Simulation summary

LaYO$_{2}$ (R$\bar{3}$m) / r2SCAN, with independent particles / film's extinction coefficient k at 365 nm 0.47 / film's refractive index n at 365 nm 1.43
Fe$_{11}$Ti$_{5}$O$_{24}$ (P1) / r2SCAN+U with the gap of HSE06, with independent particles / film's extinction coefficient k at 365 nm 0.48 / film's refractive index n at 365 nm 2.79
MgCuAl$_{2}$ (Cmcm) / r2SCAN, with independent particles / film's extinction coefficient k at 365 nm 4.23 / film's refractive index n at 365 nm 1.42
Sm$_{6}$OsO$_{12}$ (R$\bar{3}$) / r2SCAN with the gap of HSE06, with independent particles / film's extinction coefficient k at 365 nm 0.35 / film's refractive index n at 365 nm 2.42
GaNbO$_{4}$ (C2/m) / r2SCAN with the gap of HSE06, with independent particles / film's extinction coefficient k at 365 nm 0.00 / film's refractive index n at 365 nm 2.13
BiSc3Te2 (Immm) / r2SCAN+rVV10, with independent particles / film's extinction coefficient k at 365 nm 1.69 / film's refractive index n at 365 nm 2.72
Er3TlN (#221) / r2SCAN, with independent particles / film's extinction coefficient k at 365 nm 2.38 / film's refractive index n at 365 nm 2.10
BaPd2Sb2 (P4/nmm) / r2SCAN, with independent particles / film's extinction coefficient k at 365 nm 1.81 / film's refractive index n at 365 nm 2.32
CrMnSi$_{2}$ (P2$_{1}$) / r2SCAN, with independent particles / film's extinction coefficient k at 365 nm 2.16 / film's refractive index n at 365 nm 2.81
Fe6Ga2B (P-62m) / r2SCAN, with independent particles / film's extinction coefficient k at 365 nm 2.68 / film's refractive index n at 365 nm 2.26
ScAgGe (P$\bar{6}$2m) / r2SCAN, with independent particles / film's extinction coefficient k at 365 nm 2.56 / film's refractive index n at 365 nm 2.48
Fe3Co7 (C2/m) / r2SCAN, with independent particles / film's extinction coefficient k at 365 nm 3.43 / film's refractive index n at 365 nm 2.65
Zn$_{2}$Co$_{3}$O$_{8}$ (P6$_{3}$mc) / r2SCAN with the gap of HSE06, with independent particles / film's extinction coefficient k at 365 nm 0.91 / film's refractive index n at 365 nm 2.81
Sc$_{2}$Al (P6$_{3}$/mmc) / r2SCAN, with independent particles / film's extinction coefficient k at 365 nm 2.37 / film's refractive index n at 365 nm 2.12
Co (Fm-3m) / r2SCAN, with independent particles / film's extinction coefficient k at 365 nm 3.48 / film's refractive index n at 365 nm 2.31
La$_{5}$CS$_{4}$ (C2/m) / r2SCAN, with independent particles / film's extinction coefficient k at 365 nm 0.73 / film's refractive index n at 365 nm 2.25
TmTe$_{5}$ (Cmcm) / r2SCAN, with independent particles / film's extinction coefficient k at 365 nm 1.65 / film's refractive index n at 365 nm 2.17
CuAl2-type Fe$_{2}$B / r2SCAN, with independent particles / film's extinction coefficient k at 365 nm 3.03 / film's refractive index n at 365 nm 2.39
CuTi$_{4}$Se$_{8}$ (F$\bar{4}$3m) / r2SCAN+rVV10, with independent particles / film's extinction coefficient k at 365 nm 1.48 / film's refractive index n at 365 nm 2.90
SrCa3Hf4O12 (Pm) / r2SCAN with the gap of HSE06, with independent particles / film's extinction coefficient k at 365 nm 0.00 / film's refractive index n at 365 nm 2.04
SrLaIr (Pnma) / r2SCAN, with independent particles / film's extinction coefficient k at 365 nm 2.24 / film's refractive index n at 365 nm 2.67
KBa3Bi4O12 (Pmm2) / r2SCAN, with independent particles / film's extinction coefficient k at 365 nm 0.52 / film's refractive index n at 365 nm 1.92
Ag$_{7}$Te$_{3}$Se (Cm) / r2SCAN+rVV10, with independent particles / film's extinction coefficient k at 365 nm 1.41 / film's refractive index n at 365 nm 3.14
Pd$_{2}$TiIn (Fm$\bar{3}$m) / r2SCAN, with independent particles / film's extinction coefficient k at 365 nm 2.45 / film's refractive index n at 365 nm 3.24